Relaxed structures from a DFT study of P on Sb's site at the Ga core of the 90° Shockley partial in GaSb (F-43m)

They can include metastable forms and reference structures, such as a clean host or a free molecule. Learned potentials proposed many of the starting structures, and made any amorphous part.

The defect in the dipole's cell (Ga288PSb287), relaxed in r2SCAN:
576
Lattice="21.2393 -21.3152 0.0118 23.7565 21.3152 -0.032 0 0 17.3492" pbc="T T T"
Sb 22.122 -18.207 0.009
Ga 24.599 -17.31 0.008
Sb 24.491 -14.654 0.006
Sb 16.974 -14.633 0.008
Ga 19.486 -13.749 0.011
Ga 26.96 -13.728 0.005
Sb 11.881 -11.086 0.02
Sb 19.446 -11.086 0.009
Sb 26.924 -11.085 0.001
Ga 21.957 -10.207 0.006
Sb 29.429 -7.57 -0.004
Sb 21.987 -7.547 0.008
Ga 24.495 -6.658 0.004
Ga 31.92 -6.706 0.018
Ga 9.304 -6.614 0.011
Ga 16.985 -6.644 0.002
Sb 31.967 -4.054 0.017
Sb 9.215 -3.952 0.015
Sb 24.61 -3.997 0.005
Ga 4.151 -3.103 0.013
Ga 19.657 -3.108 0.003
Ga 27.121 -3.1 -0.004
Sb 19.98 -0.459 0.019
Ga 1.226 0.449 0.026
Ga 22.5 0.454 -0.006
Sb 22.842 3.101 0.003
Sb 38.35 3.065 0.003
Sb 15.484 3.207 0.019
Ga 17.967 4.035 0.011
Ga 25.368 4.009 -0.001
Ga 40.847 4.022 -0.014
Sb 33.096 6.61 0.022
Sb 18.054 6.672 0.01
Sb 25.493 6.667 0
Ga 28.016 7.549 0.002
Ga 35.627 7.531 -0.007
Ga 20.539 7.555 0.001
Sb 13.124 10.174 -0.014
Sb 20.57 10.204 0.004
Sb 28.061 10.213 -0.002
Ga 15.607 11.04 0.028
Ga 23.056 11.105 -0.007
Ga 30.579 11.102 0.01
Sb 23.022 13.762 -0.011
Sb 30.556 13.771 -0.007
Ga 18.054 14.571 -0.015
Ga 25.514 14.656 -0.014
Sb 25.411 17.313 -0.022
Ga 20.404 18.183 -0.019
Sb 3.767 -0.449 0.087
Ga 8.6 0.415 0.065
Ga 33.07 3.914 0.069
Sb 15.583 13.677 0.068
Ga 34.467 -3.263 0.189
Ga 14.901 0.649 0.408
Sb 34.986 -0.682 0.694
Ga 12.653 0.591 1.562
Sb 37.625 -0.656 1.917
Sb 13.24 -3.802 1.999
Sb 30.629 -11.107 2.146
Ga 13.168 -6.505 2.112
Ga 15.875 -3.053 2.136
Sb 31.101 -0.498 2.122
Ga 26.271 0.46 2.095
Ga 42.513 0.473 2.136
Sb 11.863 3.122 2.07
Ga 7.042 4.039 2.128
Ga 9.419 7.58 2.099
Sb 21.654 17.288 2.148
Ga 24.122 18.194 2.144
Sb 18.388 -18.19 2.175
Ga 20.879 -17.293 2.179
Sb 20.754 -14.64 2.175
Sb 28.194 -14.635 2.156
Ga 15.658 -13.788 2.177
Ga 23.248 -13.756 2.172
Sb 15.652 -11.098 2.17
Sb 23.204 -11.101 2.17
Ga 33.127 -10.292 2.161
Ga 18.179 -10.206 2.18
Ga 25.694 -10.207 2.172
Ga 10.625 -10.147 2.192
Sb 33.115 -7.665 2.166
Sb 25.717 -7.555 2.171
Sb 18.215 -7.533 2.187
Sb 10.639 -7.445 2.178
Ga 20.744 -6.659 2.179
Ga 28.212 -6.677 2.163
Sb 5.46 -3.966 2.191
Sb 20.866 -3.996 2.187
Sb 28.303 -4.02 2.165
Ga 38.005 -3.271 2.167
Ga 30.797 -3.157 2.188
Ga 23.392 -3.096 2.171
Ga 7.969 -3.019 2.231
Sb 23.719 -0.445 2.155
Ga 18.88 0.443 2.232
Ga 5.067 0.459 2.239
Sb 4.598 3.102 2.167
Sb 19.135 3.095 2.179
Sb 26.63 3.107 2.154
Ga 36.934 3.863 2.165
Ga 21.633 3.997 2.175
Ga 29.202 3.971 2.161
Ga 14.267 4.137 2.152
Sb 29.294 6.647 2.162
Sb 36.884 6.574 2.154
Sb 14.344 6.747 2.175
Sb 21.755 6.652 2.17
Ga 31.839 7.513 2.205
Ga 16.839 7.551 2.179
Ga 24.254 7.561 2.168
Sb 16.852 10.184 2.191
Sb 24.301 10.22 2.166
Sb 31.87 10.211 2.177
Ga 19.326 11.082 2.172
Ga 26.807 11.118 2.164
Sb 19.29 13.729 2.17
Sb 26.788 13.78 2.158
Ga 21.763 14.634 2.159
Ga 29.297 14.687 2.165
Sb 23.775 20.853 2.154
Ga 35.589 -6.818 2.277
Sb 16.385 -0.445 2.289
Sb 34.286 3.012 2.291
Sb 35.562 -4.186 2.377
Sb 7.651 -0.362 2.387
Ga 33.547 0.445 2.61
P 12.71 -0.366 3.893
Ga 12.183 -2.749 4.196
Sb 41.23 -0.463 4.242
Ga 29.867 0.448 4.242
Ga 38.654 0.453 4.2
Ga 10.676 4.12 4.246
Sb 22.129 -18.203 4.346
Ga 24.604 -17.304 4.347
Sb 24.483 -14.656 4.342
Sb 16.971 -14.646 4.341
Ga 19.485 -13.76 4.342
Ga 26.963 -13.771 4.336
Sb 19.45 -11.099 4.341
Sb 26.91 -11.126 4.336
Ga 29.392 -10.259 4.321
Ga 21.959 -10.217 4.34
Ga 14.394 -10.149 4.327
Sb 21.991 -7.558 4.341
Sb 29.383 -7.626 4.331
Sb 14.416 -7.452 4.299
Ga 31.882 -6.853 4.335
Ga 24.494 -6.66 4.338
Ga 9.414 -6.439 4.35
Sb 31.881 -4.235 4.332
Sb 24.61 -4.004 4.335
Sb 9.477 -3.709 4.344
Ga 4.118 -3.116 4.346
Ga 27.113 -3.109 4.33
Sb 3.758 -0.458 4.347
Sb 27.378 -0.454 4.305
Ga 1.25 0.459 4.324
Sb 15.399 3.049 4.278
Sb 22.862 3.105 4.337
Sb 38.319 3.098 4.318
Sb 8.224 3.207 4.329
Ga 17.891 3.953 4.337
Ga 25.389 4.01 4.326
Ga 40.843 4.008 4.305
Sb 18.02 6.615 4.343
Sb 10.656 6.743 4.26
Sb 25.514 6.675 4.328
Ga 20.509 7.519 4.336
Ga 35.628 7.515 4.333
Ga 13.129 7.6 4.341
Ga 28.039 7.572 4.326
Sb 13.12 10.222 4.344
Sb 20.554 10.175 4.334
Sb 28.095 10.248 4.325
Ga 23.04 11.088 4.334
Ga 30.62 11.168 4.334
Sb 23.01 13.746 4.328
Sb 30.642 13.864 4.323
Ga 18.055 14.595 4.348
Ga 25.501 14.642 4.323
Sb 25.388 17.298 4.315
Ga 20.412 18.201 4.312
Sb 11.883 -11.098 4.351
Ga 16.965 -6.606 4.356
Sb 39.219 -4.072 4.361
Sb 17.049 -3.937 4.368
Ga 19.622 -3.089 4.353
Sb 19.985 -0.443 4.437
Ga 14.974 0.359 4.38
Ga 22.535 0.454 4.366
Sb 30.43 3.065 4.358
Sb 33.09 6.599 4.404
Ga 15.62 11.03 4.368
Sb 15.605 13.657 4.408
Ga 34.291 -3.29 4.543
Ga 33.053 3.901 4.466
Ga 8.849 0.631 4.617
Sb 33.799 -0.695 5.067
Ga 11.193 0.571 5.502
Sb 31.147 -0.671 6.263
Sb 11.837 3.082 6.348
Sb 37.665 -0.503 6.433
Ga 42.495 0.458 6.418
Ga 9.429 7.574 6.448
Sb 18.362 -18.202 6.511
Ga 20.861 -17.307 6.514
Sb 20.742 -14.651 6.516
Sb 28.193 -14.621 6.518
Ga 23.239 -13.769 6.514
Ga 15.705 -13.736 6.508
Sb 15.675 -11.063 6.491
Sb 23.192 -11.112 6.513
Sb 30.633 -11.106 6.491
Ga 33.119 -10.255 6.524
Ga 10.625 -10.151 6.516
Ga 18.2 -10.195 6.508
Ga 25.683 -10.224 6.504
Sb 25.699 -7.574 6.509
Sb 33.11 -7.628 6.532
Sb 18.234 -7.534 6.506
Sb 10.638 -7.45 6.512
Ga 20.758 -6.658 6.509
Ga 28.192 -6.714 6.503
Ga 13.164 -6.51 6.466
Sb 28.253 -4.07 6.506
Sb 5.447 -3.991 6.5
Sb 20.88 -4.001 6.506
Sb 13.218 -3.803 6.457
Ga 30.742 -3.273 6.481
Ga 37.964 -3.169 6.509
Ga 23.406 -3.102 6.506
Ga 7.946 -3.032 6.481
Sb 23.747 -0.454 6.521
Ga 4.892 0.457 6.535
Ga 26.255 0.478 6.497
Sb 4.598 3.115 6.503
Sb 19.111 3.088 6.509
Sb 26.612 3.122 6.505
Ga 14.3 3.998 6.459
Ga 21.624 3.986 6.499
Ga 29.163 4.01 6.497
Ga 37.039 3.993 6.525
Ga 7.046 4.057 6.514
Sb 14.33 6.647 6.485
Sb 21.751 6.647 6.503
Sb 29.279 6.675 6.505
Sb 36.951 6.662 6.5
Ga 16.814 7.519 6.512
Ga 24.255 7.548 6.497
Ga 31.816 7.554 6.539
Sb 16.843 10.161 6.533
Sb 24.301 10.209 6.497
Sb 31.862 10.237 6.511
Ga 19.324 11.055 6.503
Ga 26.807 11.103 6.494
Sb 19.3 13.702 6.5
Sb 26.782 13.765 6.488
Ga 21.763 14.643 6.495
Ga 29.289 14.666 6.484
Sb 21.659 17.302 6.486
Ga 24.131 18.208 6.483
Sb 23.805 20.87 6.461
Ga 35.597 -6.805 6.581
Sb 35.568 -4.174 6.65
Ga 15.815 -3.005 6.564
Sb 7.385 -0.413 6.571
Ga 18.63 0.452 6.57
Sb 34.519 3.064 6.635
Sb 16.011 -0.347 6.722
Ga 35.237 0.491 6.945
Sb 11.121 -0.399 8.116
Ga 11.72 -2.981 8.548
Ga 30.131 0.451 8.546
Ga 10.696 4.05 8.539
Sb 14.437 -7.487 8.622
Sb 27.544 -0.457 8.6
Sb 41.387 -0.466 8.623
Ga 38.903 0.438 8.552
Sb 30.467 3.094 8.637
Sb 10.656 6.685 8.598
Ga 13.133 7.546 8.649
Sb 25.42 17.319 8.65
Sb 22.125 -18.207 8.683
Ga 24.601 -17.311 8.683
Sb 24.492 -14.654 8.681
Sb 16.974 -14.632 8.683
Ga 19.487 -13.748 8.687
Ga 26.96 -13.727 8.676
Sb 11.881 -11.084 8.689
Sb 19.446 -11.086 8.685
Sb 26.924 -11.084 8.675
Ga 14.402 -10.171 8.658
Ga 21.957 -10.207 8.682
Ga 29.414 -10.212 8.659
Sb 29.429 -7.567 8.674
Sb 21.987 -7.547 8.685
Ga 24.494 -6.658 8.68
Ga 31.92 -6.705 8.694
Ga 9.309 -6.607 8.685
Ga 16.983 -6.641 8.674
Sb 31.967 -4.054 8.692
Sb 39.209 -4.102 8.654
Sb 17.108 -3.983 8.674
Sb 24.61 -3.997 8.681
Sb 9.223 -3.944 8.678
Ga 4.162 -3.097 8.682
Ga 19.655 -3.105 8.678
Ga 27.12 -3.1 8.672
Sb 19.979 -0.456 8.668
Ga 8.65 0.431 8.715
Ga 1.251 0.451 8.699
Ga 22.5 0.456 8.655
Sb 8.27 3.102 8.654
Sb 22.843 3.102 8.674
Sb 38.35 3.066 8.678
Sb 15.511 3.228 8.674
Ga 33.07 3.915 8.743
Ga 25.369 4.011 8.672
Ga 40.847 4.022 8.662
Ga 17.987 4.052 8.68
Sb 33.096 6.61 8.695
Sb 18.064 6.685 8.682
Sb 25.495 6.669 8.673
Ga 35.627 7.533 8.665
Ga 20.547 7.564 8.674
Ga 28.017 7.552 8.676
Sb 13.126 10.175 8.659
Sb 20.575 10.211 8.677
Sb 28.063 10.216 8.671
Ga 15.608 11.041 8.701
Ga 23.061 11.111 8.666
Ga 30.58 11.106 8.683
Sb 15.584 13.678 8.742
Sb 23.027 13.767 8.662
Sb 30.561 13.776 8.664
Ga 18.055 14.572 8.66
Ga 25.52 14.662 8.658
Ga 20.405 18.183 8.656
Sb 3.803 -0.441 8.755
Ga 34.467 -3.263 8.864
Ga 14.949 0.668 9.027
Sb 34.984 -0.682 9.37
Ga 12.656 0.654 10.002
Sb 37.623 -0.656 10.592
Sb 13.228 -3.854 10.673
Sb 11.876 3.142 10.696
Sb 28.196 -14.63 10.827
Ga 15.656 -13.783 10.85
Ga 23.25 -13.757 10.847
Sb 15.648 -11.092 10.839
Sb 23.204 -11.102 10.846
Sb 30.632 -11.114 10.817
Ga 33.129 -10.294 10.836
Ga 25.695 -10.208 10.847
Sb 33.116 -7.667 10.841
Sb 25.717 -7.555 10.847
Sb 10.635 -7.459 10.848
Ga 28.212 -6.678 10.841
Ga 13.174 -6.541 10.765
Sb 28.303 -4.021 10.841
Ga 38.005 -3.271 10.842
Ga 23.389 -3.094 10.846
Ga 15.857 -3.047 10.82
Sb 31.099 -0.498 10.798
Sb 23.708 -0.443 10.827
Ga 26.263 0.46 10.769
Ga 42.521 0.475 10.808
Sb 4.602 3.097 10.839
Sb 26.626 3.106 10.829
Ga 36.933 3.865 10.84
Ga 7.039 4.047 10.796
Ga 21.636 4 10.847
Ga 29.198 3.968 10.836
Ga 14.284 4.139 10.81
Sb 29.291 6.644 10.836
Sb 36.883 6.576 10.827
Sb 14.351 6.749 10.845
Sb 21.759 6.656 10.843
Ga 9.426 7.571 10.764
Ga 24.257 7.563 10.842
Sb 24.303 10.223 10.839
Sb 31.867 10.204 10.85
Ga 19.33 11.086 10.845
Ga 26.808 11.119 10.837
Sb 19.292 13.733 10.843
Sb 26.79 13.783 10.831
Ga 21.766 14.637 10.833
Ga 29.299 14.688 10.836
Sb 21.658 17.29 10.821
Ga 24.128 18.197 10.816
Sb 23.787 20.856 10.822
Sb 18.39 -18.188 10.851
Ga 20.882 -17.293 10.853
Sb 20.755 -14.641 10.85
Ga 10.622 -10.156 10.864
Ga 18.176 -10.204 10.854
Sb 18.21 -7.531 10.861
Ga 20.739 -6.656 10.853
Sb 5.465 -3.963 10.862
Sb 20.863 -3.992 10.862
Ga 30.797 -3.157 10.864
Ga 7.975 -3.018 10.892
Sb 16.409 -0.434 10.931
Ga 18.897 0.445 10.885
Ga 5.117 0.457 10.91
Sb 19.141 3.1 10.852
Ga 31.836 7.509 10.878
Ga 16.845 7.557 10.852
Sb 16.855 10.189 10.865
Ga 35.59 -6.819 10.952
Sb 34.284 3.012 10.965
Sb 35.562 -4.187 11.052
Sb 7.72 -0.352 11.065
Ga 33.545 0.445 11.286
Sb 12.652 -0.38 12.549
Ga 12.076 -2.974 12.897
Sb 41.232 -0.462 12.913
Ga 29.862 0.447 12.917
Ga 38.656 0.454 12.873
Ga 10.673 4.101 12.896
Sb 10.659 6.728 12.926
Sb 22.133 -18.204 13.02
Ga 24.61 -17.308 13.021
Sb 24.487 -14.659 13.016
Sb 16.968 -14.641 13.015
Ga 19.484 -13.759 13.016
Ga 26.966 -13.772 13.01
Sb 11.881 -11.102 13.025
Sb 19.447 -11.099 13.015
Sb 26.911 -11.127 13.011
Ga 29.397 -10.268 12.996
Ga 14.393 -10.152 13.002
Ga 21.957 -10.215 13.014
Sb 21.988 -7.556 13.015
Sb 29.385 -7.633 13.007
Sb 14.409 -7.459 12.976
Ga 31.883 -6.854 13.01
Ga 24.492 -6.66 13.013
Ga 16.957 -6.605 13.03
Ga 9.388 -6.499 13.027
Sb 31.881 -4.237 13.007
Sb 39.22 -4.072 13.035
Sb 24.608 -4.003 13.009
Sb 17.044 -3.934 13.042
Sb 9.414 -3.791 13.025
Ga 4.121 -3.116 13.018
Ga 19.617 -3.085 13.028
Ga 27.112 -3.109 13.005
Sb 3.774 -0.456 13.01
Sb 27.371 -0.453 12.98
Ga 1.262 0.459 12.992
Ga 22.524 0.453 13.041
Sb 15.43 3.092 12.956
Sb 22.856 3.103 13.014
Sb 30.427 3.064 13.033
Sb 38.319 3.1 12.992
Sb 8.21 3.215 13.001
Ga 17.914 3.98 13.014
Ga 25.384 4.006 13.002
Ga 40.843 4.012 12.979
Sb 18.032 6.634 13.019
Sb 25.509 6.67 13.004
Ga 20.52 7.53 13.01
Ga 35.627 7.513 13.008
Ga 13.131 7.591 13.014
Ga 28.033 7.563 13.001
Sb 13.121 10.215 13.018
Sb 20.559 10.182 13.009
Sb 28.085 10.236 13
Ga 15.62 11.027 13.043
Ga 23.044 11.093 13.008
Ga 30.609 11.146 13.009
Sb 23.012 13.749 13.002
Sb 30.62 13.834 12.998
Ga 18.056 14.595 13.022
Ga 25.503 14.643 12.997
Sb 25.391 17.299 12.988
Ga 20.413 18.201 12.985
Sb 19.973 -0.439 13.112
Ga 15.139 0.42 13.077
Ga 33.051 3.899 13.14
Sb 33.088 6.596 13.079
Sb 15.605 13.655 13.083
Ga 34.29 -3.29 13.218
Ga 8.809 0.65 13.373
Sb 33.797 -0.696 13.741
Ga 11.088 0.65 14.413
Sb 31.145 -0.671 14.936
Sb 11.82 3.143 15.049
Sb 37.666 -0.504 15.105
Ga 42.496 0.458 15.088
Ga 14.305 3.996 15.144
Ga 9.436 7.554 15.125
Sb 23.805 20.869 15.127
Sb 18.362 -18.201 15.184
Ga 20.862 -17.308 15.187
Sb 20.742 -14.651 15.189
Sb 28.192 -14.62 15.196
Ga 23.24 -13.769 15.186
Ga 15.702 -13.731 15.185
Sb 15.671 -11.058 15.172
Sb 23.192 -11.113 15.186
Sb 30.637 -11.121 15.166
Ga 33.12 -10.259 15.198
Ga 10.621 -10.165 15.194
Ga 18.197 -10.195 15.182
Ga 25.684 -10.226 15.178
Sb 25.699 -7.575 15.182
Sb 33.111 -7.632 15.206
Sb 10.633 -7.47 15.193
Sb 18.23 -7.534 15.179
Ga 20.755 -6.657 15.183
Ga 28.193 -6.717 15.176
Ga 13.166 -6.547 15.166
Sb 28.253 -4.072 15.18
Sb 5.43 -4.005 15.179
Sb 20.879 -3.999 15.178
Sb 13.211 -3.859 15.154
Ga 30.742 -3.274 15.155
Ga 37.964 -3.17 15.183
Ga 7.926 -3.058 15.174
Ga 23.405 -3.101 15.18
Ga 15.803 -3.004 15.233
Sb 23.737 -0.452 15.199
Ga 4.86 0.449 15.224
Ga 26.247 0.477 15.174
Sb 4.598 3.111 15.181
Sb 19.107 3.086 15.191
Sb 26.609 3.12 15.181
Ga 21.621 3.984 15.18
Ga 29.16 4.006 15.172
Ga 37.039 3.993 15.2
Ga 7.046 4.061 15.194
Sb 14.331 6.646 15.164
Sb 21.749 6.644 15.18
Sb 29.276 6.67 15.18
Sb 36.949 6.663 15.175
Ga 16.815 7.52 15.189
Ga 24.252 7.544 15.173
Ga 31.814 7.547 15.215
Sb 16.843 10.162 15.21
Sb 24.297 10.205 15.173
Sb 31.858 10.228 15.187
Ga 19.324 11.055 15.179
Ga 26.802 11.096 15.17
Sb 19.3 13.701 15.175
Sb 26.774 13.757 15.164
Ga 21.763 14.642 15.169
Ga 29.28 14.652 15.162
Sb 21.659 17.301 15.16
Ga 24.131 18.207 15.157
Ga 35.597 -6.807 15.256
Sb 35.569 -4.175 15.324
Sb 7.338 -0.445 15.275
Ga 18.643 0.447 15.271
Sb 34.518 3.064 15.309
Sb 16.031 -0.346 15.443
Ga 35.237 0.491 15.618
Sb 11.1 -0.39 16.959
Ga 11.709 -2.99 17.22
Ga 38.904 0.437 17.225
Ga 30.131 0.451 17.22
Ga 14.402 -10.171 17.349
Ga 29.416 -10.216 17.33
Sb 14.437 -7.487 17.325
Sb 39.209 -4.103 17.328
Sb 17.112 -3.987 17.338
Sb 27.545 -0.458 17.272
Sb 41.389 -0.466 17.295
Sb 8.264 3.093 17.332
Sb 30.468 3.094 17.311
Ga 10.69 4.047 17.255
Sb 10.654 6.682 17.295
Ga 13.13 7.545 17.327
